Calculated properties

Formula  System  Theory  Remark  Result
α-cristobalite SiO2(101) surface with 4.9 single silanol groups/nm²  reaction O-Si(OMe)3* + H2O → O-Si(OH)(OMe)2* + MeOH (co-reactant's ligand exchange; following O-H* + Si(OMe)4 → O-Si(OMe)3* + MeOH; the grafted Si is bonded to one O of the surface), 1.63 nm² supercell  transition-state theory on RPBE//r2SCAN+rVV10  r2SCAN+rVV10 missed its lab check on barriers; a higher saddle may lie on the way  log10(r/s⁻¹) per free site from the gas at 1 Torr and 100 °C -16.5; log10(r/s⁻¹) per free site from the gas at 1 Torr and 200 °C -13.0; log10(r/s⁻¹) per free site from the gas at 1 Torr and 300 °C -10.8; log10(r/s⁻¹) per free site from the gas at 1 Torr and 400 °C -9.2; base-10 logarithm of the forward reaction rate constant (s⁻¹) from the adsorbed complex at 100 °C -9.9; base-10 logarithm of the forward reaction rate constant (s⁻¹) from the adsorbed complex at 200 °C -5.6
H-terminated Ge(100)-(2×1) with one H per dimer atom  reaction Ge-H* + AlMe3 → Ge-Me* + AlHMe2 (ligand's swap with surface hydrogen), 1.28 nm² surface cell  transition-state theory on r2SCAN+rVV10  not checked against measurements  log10(rate/s⁻¹) per free site from the gas at 1 Torr, 100 °C -7.6; log10(rate/s⁻¹) per free site from the gas at 1 Torr, 200 °C -6.2; log10(rate/s⁻¹) per free site from the gas at 1 Torr, 300 °C -5.2; log10(rate/s⁻¹) per free site from the gas at 1 Torr, 400 °C -4.5; log10 of the surface reaction rate constant in s⁻¹, starting from the adsorbed state, at 100 °C -1.8; log10 of the surface reaction rate constant in s⁻¹, starting from the adsorbed state, at 200 °C 1.1
Si(100)-(2×1), with one Cl on each dimer atom  etch step Cl2(g) → Cl (on the site's neighbour Si) + Cl (on the site's own Si), with the surface's Si-Si parted (the first reaction of Cl2 near the Si-Si back bond of (*O)(*Si)(*SiCl)SiCl; O inserted in one of its back bonds), 1.18 nm² cell  transition-state theory on HSE06-D3(BJ)//r2SCAN+rVV10 with a ωB97M-V cluster correction  r2SCAN+rVV10 missed its lab check on barriers; another bond may react more easily  log10(r/s⁻¹) for barrier crossing per vacant site from the gas at 1 Torr and 25 °C -12.2; log10(r/s⁻¹) for barrier crossing per vacant site from the gas at 1 Torr and 250 °C -5.9; log10(r/s⁻¹) for barrier crossing per vacant site from the gas at 1 Torr and 600 °C -2.4; log10 k (k in s⁻¹, reaction from the adsorbed state, 25 °C) -5.2; log10 k (k in s⁻¹, reaction from the adsorbed state, 250 °C) 2.1
β-Si3N4(0001) with F and NH coverages of 6.0 and 6.0 nm⁻²  etch step (*N)2(*NH)SiF + COF2(g) → (*N)2SiF2 + *NH(COF) (COF2 breaking the Si-N back bond (to *NH)), 1.50 nm² surface cell  transition-state theory on r2SCAN+rVV10  this method missed its lab check on barriers  log10(r/s⁻¹) for barrier crossing per vacant site from the gas at 1 Torr and 25 °C -37.2; log10(r/s⁻¹) for barrier crossing per vacant site from the gas at 1 Torr and 250 °C -21.3; log10(r/s⁻¹) for barrier crossing per vacant site from the gas at 1 Torr and 600 °C -12.7; log10 k (k in s⁻¹, reaction from the adsorbed state, 25 °C) -32.2; log10 k (k in s⁻¹, reaction from the adsorbed state, 250 °C) -14.0; log10 k (k in s⁻¹, reaction from the adsorbed state, 600 °C) -4.4
hydroxylated monoclinic HfO2(-111) with 2.3×10¹⁴ cm⁻² terminal and 2.3×10¹⁴ cm⁻² bridging OH groups  reaction O-H* + InMe3 → O-InMe2* + CH4 (first ligand exchange), 1.31 nm² surface cell  transition-state theory on RPBE//r2SCAN+rVV10  r2SCAN+rVV10 missed its lab check on barriers  log10(rate/s⁻¹) per free site from the gas at 1 Torr, 100 °C -15.9; log10(rate/s⁻¹) per free site from the gas at 1 Torr, 200 °C -12.8; log10(rate/s⁻¹) per free site from the gas at 1 Torr, 300 °C -10.8; log10(rate/s⁻¹) per free site from the gas at 1 Torr, 400 °C -9.3
bare GaAs(110) surface  reaction H2O → OH* + H* (dissociative adsorption), 1.35 nm² surface cell  transition-state theory on RPBE//r2SCAN+rVV10  r2SCAN+rVV10 missed its lab check on barriers  log10(rate/s⁻¹) per free site from the gas at 1 Torr, 100 °C -10.0; log10(rate/s⁻¹) per free site from the gas at 1 Torr, 200 °C -7.4; log10(rate/s⁻¹) per free site from the gas at 1 Torr, 300 °C -5.7; log10(rate/s⁻¹) per free site from the gas at 1 Torr, 400 °C -4.5; log10 of the surface reaction rate constant in s⁻¹, starting from the adsorbed state, at 100 °C -4.0; log10 of the surface reaction rate constant in s⁻¹, starting from the adsorbed state, at 200 °C -0.5